Computed values

* the reaction CH2* → CH* + H* on Ru(10-11): harmonic transition-state theory on rev-vdW-DF2 (remark: this method missed its lab check on barriers) log10 of the forward rate constant in s⁻¹ (200 °C) 12.5, log10 of the forward rate constant in s⁻¹ (300 °C) 12.6, log10 of the forward rate constant in s⁻¹ (400 °C) 12.7, log10 of the backward rate constant in s⁻¹ (300 °C, per site at unit coverages) 4.1
* cyclo[CH<sub>2</sub>CHCHCHCHCH](ad) → C<sub>6</sub>H<sub>6</sub>(ad) + H(ad) on molybdenum (111): harmonic transition-state theory on rev-vdW-DF2 (remark: this method missed its lab check on barriers) log10 of the forward rate constant in s⁻¹ (200 °C) 11.8, log10 of the forward rate constant in s⁻¹ (300 °C) 12.0, log10 of the forward rate constant in s⁻¹ (400 °C) 12.2, log10 of the backward rate constant in s⁻¹ (300 °C, per site at unit coverages) 5.1